Calculated properties

1. tetragonal Hf4ZrC2N3 [I4mm], neutral Vac(Zr) defect, 50-atom host supercell: DFT (r2SCAN) DOS within ~0.4 eV of E_F 0.231 states/eV per atom
2. Hf2NbS3Te3 [P3m1], Bi substituting for Nb, 1 in 4: HSE06+D3(BJ) DOS within ~0.4 eV of E_F 0.235 states/eV per atom
3. tetragonal NiGa3 [P4_2/mnm]: SCAN+rVV10 DOS within ~0.4 eV of E_F 0.406 states/eV per atom
4. rhombohedral Ag3Cu2 [R-3m], Zn(Cu) defect (next to 3 Ag and 9 Cu), on 1 of 16 sublattice sites: DFT-PBEsol DOS within ~0.4 eV of E_F 0.296 states/eV per atom
5. trigonal Ta2Nb3VC3 [P3m1]: M06-SX DOS within ~0.4 eV of E_F 0.221 states/eV per atom
6. AlB2-type VB2 [P6/mmm], Te(B) defect, 6.25% Te-doped: DFT (r2SCAN) DOS within ~0.4 eV of E_F 0.548 states/eV per atom
7. orthorhombic Mg2Au [Pnma], neutral Au(Mg) defect (site 1 of 2), 24-atom host supercell: DFT (r2SCAN) DOS within ~0.4 eV of E_F 0.298 states/eV per atom
8. δ3-MoN, Ir(Mo) defect (site 1 of 2), 4.17% Ir-doped: hybrid DFT (HSE06) DOS within ~0.4 eV of E_F 0.257 states/eV per atom
9. tetragonal HfNbO4 [P-42_1m]: AM05 DOS within ~0.4 eV of E_F 0.568 states/eV per atom
10. anticotunnite Mg2Si: AM05 DOS within ~0.4 eV of E_F 0.231 states/eV per atom
11. rhombohedral Mg4Au3Cu [R-3m], Ga(Au) defect (14-fold site), on 1 of 12 sublattice sites: WC DOS within ~0.4 eV of E_F 0.294 states/eV per atom
12. Nb2GaC MAX phase [P6_3/mmc], Au(Nb) defect, on 1 of 16 sublattice sites: HISS DOS within ~0.4 eV of E_F 0.302 states/eV per atom